- lanthanum disilicate in Fd-3m, no. 227, -2.4% axial strain along [001] at fixed cross-section: r2SCAN+rVV10 (remark: without LO-TO splitting) highest optical phonon frequency at Γ 699 1/cm
- palladium monosilicide in F-43m, no. 216, under 12 GPa: GGA-PBE (remark: without LO-TO splitting) highest optical phonon frequency at Γ 382 1/cm
- Pb2SeTe in R3m, no. 160: AM05 (remark: without LO-TO splitting) highest optical phonon frequency at Γ 148 1/cm
- Li2SbNbO6 in P4/m, no. 83: SevenNet-l3i5 (machine-learned potential) (remark: without LO-TO splitting) highest optical phonon frequency at Γ 812 1/cm